First-principles data

ordered ZnS0.4Se0.2Te0.4(100) (I-4m2, #119), 4.0 Å film by DFT (r2SCAN) => ionization energy 5.32 eV
Ca2CdAsBi(100) (Cmc21, #36), 6.7 Å film by DFT-PBEsol => ionization energy 3.96 eV
Ag3MnF7(010) (Cm, #8), 3.5 Å film by HSE03 (remark: doubtful: this k-mesh is coarse for a metal) => ionization energy 7.45 eV
ordered Cd0.5Hg0.5Te (P21/c, #14), isolated sheet, 1 layer by rVV10 => ionization energy 5.49 eV
NbSe2I2, neutral Se vacancy (site 1 of 2) in a sheet, 30-atom cell by vdW-DF-cx (remark: doubtful) => ionization energy 5.08 eV
calcium nitride(100) (C2/m, #12), 4.9 Å film by hybrid DFT (HSE06) => ionization energy 2.80 eV
Mo3S5Te, isolated sheet by DFT (r2SCAN) (remark: doubtful) => ionization energy 5.43 eV
ordered Sc0.4In0.4Ga0.2N(010) (Immm, #71), 9.1 Å film by DFT (r2SCAN) => ionization energy 4.27 eV